Relaxed structures from a DFT study of Cu on Al's site at the P core of the 30° Shockley partial in AlP (F-43m)

They can include metastable forms and reference structures, such as a clean host or a free molecule. Learned potentials proposed many of the starting structures, and made any amorphous part.

The defect in the dipole's cell (Al287CuP288, charge -1, net moment 1 μB), relaxed in r2SCAN:
576
Lattice="20.7067 -18.9869 0.9243 19.6401 18.9869 -0.847 0 0 15.4947" pbc="T T T"
P 12.064 9.072 -0.373
Al 14.316 9.857 -0.254
Al 27.742 9.873 -0.301
P 16.588 5.907 -0.21
P 23.319 5.913 -0.173
Al 18.83 6.694 -0.175
Al 25.549 6.7 -0.225
P 18.813 9.067 -0.185
P 25.519 9.069 -0.226
Al 21.051 9.857 -0.178
P 14.346 12.235 -0.227
Al 16.595 13.024 -0.151
Al 23.29 13.021 -0.169
Al 23.385 3.543 -0.12
P 21.058 12.229 -0.141
P 16.662 15.398 -0.062
P 23.317 15.391 -0.092
Al 21.274 0.384 0.021
Al 18.913 16.204 -0.039
P 12.468 -0.507 0.07
Al 25.949 -2.759 0.212
Al 12.568 -2.83 0.298
P 30.563 -3.473 0.358
Al 10.358 -6.069 0.458
Al 30.543 -5.869 0.453
P 10.398 -3.751 0.472
P 8.101 -6.761 0.58
Al 5.895 -2.784 0.693
Al 32.833 -2.723 0.792
P 5.931 -0.405 0.835
Al 3.777 0.429 0.931
P 39.811 -0.407 1.03
Al 37.59 0.393 1.091
P 33.005 -0.367 1.178
P 4.084 2.786 1.163
Al 6.364 3.552 1.222
P 6.418 5.926 1.322
Al 33.313 3.615 1.417
P 33.351 5.978 1.458
Al 8.687 6.673 1.481
Al 10.942 9.892 1.542
P 11.019 2.691 1.579
P 31.086 2.92 1.571
P 13.208 5.904 1.632
Al 28.883 6.76 1.601
P 28.868 9.119 1.62
P 9.236 -0.598 1.66
Al 13.252 3.524 1.694
P 26.672 5.926 1.705
Al 15.454 6.693 1.714
P 15.446 9.07 1.695
Al 17.691 9.858 1.75
Al 24.402 9.855 1.719
P 29.005 -0.419 1.846
P 17.782 2.754 1.809
P 24.509 2.757 1.822
Al 20.019 3.539 1.826
Al 26.731 3.552 1.758
P 19.96 5.91 1.77
Al 22.195 6.697 1.763
P 22.169 9.068 1.755
P 17.71 12.232 1.787
P 24.397 12.224 1.753
Al 19.951 13.026 1.806
Al 11.365 0.351 1.945
Al 24.645 0.387 1.931
P 20.006 15.399 1.891
Al 22.244 16.206 1.871
P 15.693 -0.405 2.001
P 22.421 -0.407 1.961
Al 17.917 0.388 1.965
P 18.091 -16.218 2.13
Al 20.325 -15.418 2.091
P 20.328 -3.56 2.1
Al 15.845 -2.77 2.133
Al 22.561 -2.773 2.102
P 20.391 -13.045 2.167
Al 22.633 -12.256 2.173
Al 15.938 -12.237 2.227
P 22.656 -9.882 2.2
Al 18.173 -9.085 2.206
Al 24.901 -9.096 2.239
P 18.152 -6.717 2.189
P 24.893 -6.722 2.212
Al 20.385 -5.929 2.169
P 27.097 -3.558 2.187
Al 29.337 -2.733 2.225
Al 31.064 0.644 2.17
P 15.942 -9.87 2.254
Al 13.678 -5.953 2.281
Al 27.139 -5.928 2.278
P 13.641 -3.593 2.254
Al 9.23 -2.896 2.325
P 29.41 -9.918 2.372
Al 11.468 -9.107 2.384
P 11.453 -6.749 2.418
P 31.669 -6.701 2.419
Al 6.984 -5.977 2.527
Al 33.929 -5.941 2.624
P 7 -3.616 2.584
Al 7.244 0.393 2.648
P 33.984 -3.567 2.712
Al 36.254 -2.784 2.806
P 2.748 -0.405 2.879
Al 0.538 0.402 2.93
P 36.466 -0.415 3.005
Al 34.245 0.364 3.103
P 7.538 2.72 3.147
P 34.391 2.757 3.32
Al 32.238 6.747 3.416
Al 9.831 3.447 3.455
Al 30.031 3.679 3.543
P 9.818 5.848 3.45
P 29.992 6.029 3.532
Al 12.062 6.682 3.548
P 12.065 9.074 3.503
Al 25.552 6.711 3.646
P 25.525 9.081 3.646
Al 14.316 9.863 3.621
Al 27.752 9.886 3.571
P 14.339 12.242 3.649
P 14.398 2.747 3.679
P 27.853 2.759 3.686
Al 16.645 3.535 3.732
Al 23.383 3.546 3.75
P 16.59 5.908 3.667
P 23.323 5.917 3.698
Al 18.832 6.696 3.701
P 18.816 9.07 3.689
Al 21.055 9.86 3.696
P 21.068 12.235 3.732
Al 16.589 13.026 3.726
Al 23.304 13.03 3.705
Al 27.964 0.371 3.817
P 21.157 2.755 3.771
P 16.646 15.399 3.819
P 23.36 15.407 3.781
Al 18.895 16.202 3.839
P 19.076 -0.405 3.896
P 25.74 -0.406 3.897
Al 14.529 0.384 3.918
Al 21.293 0.387 3.883
P 21.431 -16.211 4.023
Al 23.679 -15.414 4.03
Al 19.201 -2.771 4.028
P 12.276 -0.413 4.044
Al 16.973 -15.425 4.08
P 23.751 -13.04 4.114
Al 19.272 -12.254 4.112
P 19.289 -9.88 4.14
Al 21.528 -9.091 4.133
P 21.513 -6.719 4.114
Al 17.033 -5.933 4.129
Al 23.754 -5.934 4.135
P 16.98 -3.565 4.065
P 23.7 -3.564 4.06
Al 25.939 -2.766 4.092
P 17.039 -13.047 4.15
Al 26.003 -12.256 4.173
P 26.035 -9.877 4.189
Al 14.828 -9.095 4.206
P 14.809 -6.733 4.202
P 28.3 -6.701 4.237
P 30.575 -3.462 4.226
Al 12.495 -2.774 4.163
P 12.601 -9.885 4.29
Al 28.289 -9.092 4.285
Al 10.31 -5.917 4.342
Al 30.547 -5.863 4.324
P 10.261 -3.515 4.362
P 8.096 -6.737 4.453
Al 5.963 -2.79 4.563
Al 32.868 -2.751 4.654
P 6.222 -0.414 4.664
Al 3.962 0.395 4.779
Al 31.127 0.644 4.763
P 39.749 -0.408 4.916
Al 37.534 0.395 4.981
P 4.118 2.767 5.027
P 33.194 -0.429 5.072
Al 6.385 3.541 5.081
P 6.427 5.92 5.183
Al 33.336 3.621 5.283
P 33.359 5.983 5.337
Al 8.688 6.682 5.353
Al 10.943 9.897 5.416
P 10.981 2.681 5.495
P 31.128 2.901 5.457
P 13.2 5.896 5.514
Al 28.878 6.769 5.483
P 28.867 9.126 5.496
Al 13.242 3.514 5.59
Al 26.722 3.556 5.609
P 19.966 5.913 5.643
P 26.668 5.93 5.575
Al 15.452 6.691 5.59
Al 22.2 6.698 5.635
P 15.445 9.068 5.567
P 22.171 9.069 5.629
Al 17.691 9.857 5.623
Al 24.404 9.853 5.594
P 24.396 12.221 5.632
P 17.799 2.758 5.684
P 24.501 2.758 5.691
Al 20.032 3.543 5.7
P 17.712 12.231 5.658
Al 19.953 13.026 5.676
Al 22.248 16.21 5.731
P 15.737 -0.407 5.827
P 22.401 -0.409 5.84
P 29.183 -0.355 5.751
Al 17.951 0.391 5.814
Al 24.616 0.388 5.813
P 20.011 15.4 5.755
P 18.076 -16.217 6.004
Al 20.312 -15.416 5.966
P 20.386 -13.042 6.041
Al 22.627 -12.247 6.048
Al 20.385 -5.93 6.046
P 20.325 -3.561 5.979
Al 15.852 -2.773 5.989
Al 22.558 -2.774 5.978
Al 15.944 -12.234 6.103
P 15.944 -9.868 6.137
P 22.656 -9.874 6.073
Al 18.175 -9.084 6.083
Al 24.903 -9.087 6.115
P 18.152 -6.716 6.069
P 24.901 -6.711 6.085
Al 13.681 -5.946 6.136
Al 27.149 -5.913 6.15
P 13.637 -3.579 6.077
P 27.121 -3.536 6.057
Al 29.367 -2.697 6.097
Al 11.245 0.373 6.068
P 29.41 -9.913 6.243
Al 11.47 -9.111 6.227
P 11.459 -6.752 6.227
P 31.667 -6.697 6.293
Al 6.982 -5.986 6.414
Al 9.205 -2.887 6.425
Al 33.927 -5.938 6.508
P 6.981 -3.626 6.496
P 33.974 -3.564 6.609
Al 36.242 -2.776 6.691
P 2.774 -0.398 6.684
Al 7.126 0.418 6.732
Al 0.556 0.403 6.759
P 36.429 -0.406 6.919
Al 34.208 0.413 7.038
P 7.505 2.757 7.041
P 9.216 -0.578 7.104
P 34.395 2.786 7.205
P 9.81 5.87 7.327
Al 32.233 6.76 7.289
Al 9.809 3.477 7.364
Al 30.008 3.637 7.393
P 29.997 6.001 7.397
Al 12.06 6.692 7.427
P 12.066 9.082 7.376
Al 27.744 9.876 7.448
P 27.823 2.783 7.55
P 16.599 5.921 7.54
Al 25.551 6.702 7.522
P 25.521 9.072 7.522
Al 14.319 9.862 7.495
P 14.348 12.239 7.521
Al 27.985 0.417 7.635
P 14.428 2.756 7.553
Al 23.388 3.545 7.628
Al 16.663 3.552 7.604
P 23.321 5.915 7.574
Al 18.84 6.702 7.575
P 18.817 9.074 7.563
Al 21.055 9.86 7.57
P 21.059 12.231 7.607
Al 16.597 13.027 7.598
Al 23.292 13.021 7.581
P 25.766 -0.396 7.744
P 21.16 2.755 7.65
P 16.664 15.4 7.686
P 23.316 15.392 7.657
Al 18.914 16.205 7.71
P 19.058 -0.401 7.78
Al 14.694 0.399 7.777
Al 21.282 0.386 7.766
P 21.436 -16.211 7.886
Al 23.686 -15.415 7.89
P 16.964 -3.558 7.94
P 23.708 -3.558 7.931
Al 19.19 -2.768 7.903
P 12.531 -0.436 7.888
Al 16.981 -15.419 7.961
P 17.043 -13.043 8.027
P 23.753 -13.042 7.977
Al 19.275 -12.251 7.988
Al 26.007 -12.264 8.04
P 19.294 -9.878 8.014
Al 21.531 -9.088 8.009
P 21.518 -6.717 7.987
Al 17.022 -5.927 8.004
Al 23.759 -5.929 8.008
Al 12.564 -2.808 8.038
Al 25.949 -2.758 7.959
P 26.035 -9.883 8.059
Al 14.816 -9.081 8.08
P 14.79 -6.711 8.078
P 28.296 -6.702 8.11
P 30.563 -3.471 8.105
P 12.582 -9.858 8.167
Al 28.286 -9.09 8.157
Al 10.365 -6.069 8.21
Al 30.543 -5.867 8.2
P 10.402 -3.746 8.222
P 8.105 -6.757 8.328
Al 5.893 -2.788 8.445
Al 32.834 -2.723 8.539
P 5.942 -0.407 8.584
Al 3.784 0.429 8.68
P 39.812 -0.406 8.779
Al 37.591 0.393 8.839
P 33.005 -0.367 8.926
P 4.086 2.787 8.907
Al 6.365 3.554 8.973
P 6.418 5.929 9.066
Al 33.313 3.615 9.165
P 33.351 5.978 9.206
Al 8.681 6.693 9.233
P 11.024 2.718 9.345
P 31.086 2.921 9.318
Al 28.884 6.765 9.349
Al 10.943 9.898 9.293
P 9.276 -0.579 9.382
P 13.213 5.917 9.384
P 15.449 9.077 9.444
P 28.871 9.125 9.37
Al 13.264 3.541 9.459
Al 26.732 3.554 9.506
P 19.966 5.916 9.519
P 26.674 5.929 9.454
Al 15.46 6.702 9.466
Al 22.201 6.702 9.511
P 22.174 9.073 9.504
Al 17.694 9.862 9.499
Al 24.407 9.861 9.468
P 17.713 12.236 9.536
P 24.404 12.23 9.501
P 29.004 -0.418 9.593
P 17.797 2.761 9.563
P 24.511 2.759 9.57
Al 20.03 3.546 9.576
Al 19.954 13.028 9.555
P 20.009 15.402 9.64
Al 22.248 16.208 9.622
P 22.423 -0.405 9.708
Al 17.948 0.395 9.717
Al 24.646 0.389 9.678
Al 20.325 -15.418 9.839
P 20.329 -3.559 9.847
Al 22.563 -2.772 9.849
P 15.737 -0.398 9.758
Al 11.394 0.393 9.783
P 18.092 -16.218 9.877
P 20.392 -13.045 9.915
Al 22.633 -12.255 9.921
P 22.656 -9.881 9.947
P 18.154 -6.716 9.936
Al 20.387 -5.928 9.917
P 27.096 -3.557 9.934
Al 15.85 -2.764 9.879
Al 31.063 0.645 9.917
Al 15.938 -12.237 9.975
P 15.943 -9.869 10.001
Al 18.174 -9.085 9.953
Al 24.901 -9.094 9.987
P 24.893 -6.72 9.959
Al 13.675 -5.925 10.029
Al 27.139 -5.927 10.025
P 13.632 -3.554 10.002
Al 29.337 -2.732 9.972
P 29.407 -9.903 10.117
Al 11.47 -9.097 10.134
Al 9.241 -2.879 10.079
P 11.456 -6.736 10.173
P 31.67 -6.696 10.167
Al 6.99 -5.969 10.277
P 7.01 -3.606 10.332
Al 33.93 -5.939 10.373
Al 7.262 0.403 10.393
P 33.985 -3.565 10.46
Al 36.254 -2.783 10.554
P 2.756 -0.403 10.628
Al 0.544 0.402 10.678
P 36.466 -0.415 10.753
Al 34.245 0.364 10.85
P 7.542 2.73 10.886
P 34.391 2.757 11.067
Al 9.836 3.471 11.237
P 9.812 5.871 11.189
Al 32.239 6.749 11.163
Al 30.031 3.681 11.291
P 29.992 6.031 11.28
Al 12.059 6.686 11.303
P 12.066 9.078 11.251
Al 27.756 9.898 11.32
P 14.406 2.752 11.427
P 27.853 2.76 11.433
P 16.593 5.913 11.416
P 23.327 5.921 11.446
Al 25.555 6.716 11.394
P 18.819 9.073 11.437
P 25.53 9.088 11.394
Al 14.316 9.865 11.371
Al 21.057 9.864 11.445
P 14.34 12.244 11.398
P 21.162 2.757 11.522
Al 16.645 3.541 11.482
Al 23.387 3.549 11.499
Al 18.834 6.7 11.45
P 21.073 12.239 11.48
Al 16.59 13.027 11.474
Al 23.309 13.035 11.454
P 23.371 15.412 11.529
P 25.74 -0.405 11.645
Al 21.301 0.389 11.635
Al 27.963 0.372 11.565
P 16.647 15.4 11.567
Al 18.896 16.203 11.587
P 19.087 -0.403 11.652
Al 14.533 0.384 11.656
P 21.432 -16.21 11.769
Al 16.973 -15.425 11.827
Al 23.68 -15.414 11.778
P 16.981 -3.564 11.811
P 23.7 -3.563 11.808
Al 19.202 -2.77 11.776
Al 25.94 -2.766 11.84
P 17.039 -13.047 11.897
P 23.752 -13.04 11.86
Al 19.273 -12.253 11.859
Al 26.005 -12.256 11.921
P 19.29 -9.879 11.887
P 26.035 -9.876 11.936
Al 14.828 -9.089 11.949
Al 21.528 -9.09 11.881
P 14.809 -6.726 11.941
P 21.513 -6.718 11.862
Al 17.033 -5.93 11.875
Al 23.755 -5.933 11.883
Al 12.5 -2.695 11.927
P 12.301 -0.339 11.86
P 12.602 -9.882 12.037
Al 28.288 -9.088 12.036
P 28.3 -6.698 11.985
P 30.575 -3.46 11.974
Al 10.315 -5.884 12.095
Al 30.547 -5.862 12.073
P 10.273 -3.478 12.118
P 8.105 -6.722 12.202
Al 5.976 -2.779 12.317
Al 32.868 -2.751 12.402
P 6.245 -0.406 12.413
Al 3.978 0.396 12.527
Al 31.127 0.644 12.511
P 39.75 -0.408 12.662
Al 37.535 0.396 12.728
P 33.194 -0.428 12.82
P 4.117 2.768 12.772
Al 6.385 3.539 12.826
P 6.429 5.919 12.929
Al 33.336 3.621 13.03
P 33.359 5.982 13.083
Al 8.691 6.682 13.104
P 10.931 2.6 13.186
P 31.128 2.901 13.204
Al 28.879 6.771 13.23
P 28.868 9.127 13.243
Al 10.942 9.897 13.165
Al 13.167 3.462 13.317
P 13.188 5.866 13.257
P 26.669 5.93 13.323
Al 15.435 6.676 13.336
P 15.44 9.058 13.314
Al 24.407 9.861 13.341
P 17.796 2.757 13.433
P 24.502 2.759 13.44
Al 20.028 3.543 13.449
Al 26.722 3.557 13.357
P 19.966 5.914 13.391
Al 22.2 6.701 13.383
P 22.174 9.072 13.377
Al 17.686 9.852 13.37
P 17.711 12.228 13.405
P 24.405 12.231 13.379
Al 19.952 13.025 13.423
P 29.183 -0.355 13.498
P 20.012 15.4 13.502
Al 22.251 16.211 13.478
P 15.738 -0.41 13.572
P 22.402 -0.409 13.593
Al 17.945 0.39 13.565
Al 24.617 0.388 13.563
Al 20.314 -15.416 13.714
P 20.325 -3.561 13.728
Al 15.846 -2.772 13.735
Al 22.557 -2.774 13.727
P 18.077 -16.216 13.751
P 20.387 -13.042 13.789
Al 15.944 -12.234 13.849
Al 22.629 -12.248 13.795
P 22.657 -9.874 13.821
Al 18.175 -9.083 13.83
P 18.151 -6.715 13.816
P 24.901 -6.712 13.833
Al 20.384 -5.929 13.794
P 13.636 -3.582 13.817
P 27.121 -3.537 13.805
Al 29.367 -2.697 13.845
Cu 11.205 0.347 13.822
P 15.944 -9.867 13.88
Al 24.904 -9.088 13.863
Al 13.681 -5.942 13.876
Al 27.149 -5.914 13.899
P 29.41 -9.911 13.992
Al 11.469 -9.106 13.972
P 11.458 -6.748 13.971
P 31.667 -6.697 14.041
Al 6.992 -5.964 14.162
P 7.01 -3.601 14.247
Al 9.233 -2.805 14.186
Al 33.926 -5.938 14.256
P 33.974 -3.564 14.357
Al 36.241 -2.776 14.439
P 2.776 -0.397 14.426
Al 0.558 0.403 14.504
Al 7.156 0.415 14.496
P 36.429 -0.406 14.665
Al 34.209 0.413 14.786
P 7.493 2.76 14.789
P 9.266 -0.504 14.893
P 34.395 2.786 14.952
Al 32.232 6.758 15.035
Al 9.814 3.432 15.051
Al 30.008 3.636 15.14
P 9.808 5.845 15.07
P 29.997 5.999 15.144
Al 12.052 6.677 15.165
P 14.397 2.731 15.281
P 27.823 2.782 15.297
Al 16.632 3.534 15.344
Al 27.985 0.417 15.383
P 21.156 2.753 15.398
P 19.049 -0.402 15.533
P 25.766 -0.397 15.493
Al 14.615 0.364 15.494
P 21.437 -16.211 15.634
Al 23.688 -15.416 15.637
Al 16.981 -15.418 15.708
P 23.754 -13.043 15.725
Al 19.275 -12.251 15.735
P 21.518 -6.717 15.735
P 16.961 -3.559 15.688
P 23.708 -3.559 15.679
Al 19.186 -2.769 15.651
P 17.043 -13.043 15.773
Al 26.01 -12.268 15.786
P 19.294 -9.878 15.762
P 26.036 -9.886 15.808
Al 14.816 -9.085 15.824
Al 21.531 -9.089 15.756
P 14.791 -6.718 15.819
Al 17.02 -5.927 15.751
Al 23.758 -5.93 15.756
P 12.582 -9.861 15.91
Al 28.287 -9.095 15.908
P 28.296 -6.705 15.859
